Computed values

Ge3 La10 Te3 (P-62m)
functional: DFT-r2SCAN
⟨q_Bader⟩(La): 1.06 e
⟨q_Bader⟩(Ge): -1.89 e
⟨q_Bader⟩(Te): -1.51 e

Cl8 Na1 Nb3 (R-3m)
functional: DFT-r2SCAN
⟨q_Bader⟩(Na): 0.88 e
⟨q_Bader⟩(Nb): 1.48 e
⟨q_Bader⟩(Cl): -0.67 e

Ge2 Ir1 Y6 (P-62m)
functional: DFT-r2SCAN
⟨q_Bader⟩(Y): 1.40 e
⟨q_Bader⟩(Ir): -3.57 e
⟨q_Bader⟩(Ge): -2.40 e

Ga1 Ge1 La1 Y1 (Amm2)
functional: DFT-r2SCAN
⟨q_Bader⟩(La): 1.24 e
⟨q_Bader⟩(Y): 1.54 e
⟨q_Bader⟩(Ga): -1.14 e
⟨q_Bader⟩(Ge): -1.64 e

Al3 Hf2 Zn1 (P6_3/mmc)
functional: DFT-r2SCAN
⟨q_Bader⟩(Hf): 0.94 e
⟨q_Bader⟩(Zn): -1.24 e
⟨q_Bader⟩(Al): -0.21 e

As4 Ce1 Hf1 Sr2 (P2/m)
functional: r²SCAN+rVV10
⟨q_Bader⟩(Sr): 1.41 e
⟨q_Bader⟩(Ce): 1.65 e
⟨q_Bader⟩(Hf): 1.89 e
⟨q_Bader⟩(As): -1.59 e

Cu3 Ni1 (R-3m)
functional: DFT-r2SCAN
⟨q_Bader⟩(Ni): -0.08 e
⟨q_Bader⟩(Cu): 0.03 e

Ag2 Mg1 O6 Se2 (C2/m)
functional: DFT-r2SCAN
⟨q_Bader⟩(Ag): 0.68 e
⟨q_Bader⟩(Mg): 1.78 e
⟨q_Bader⟩(Se): 1.97 e
⟨q_Bader⟩(O): -1.18 e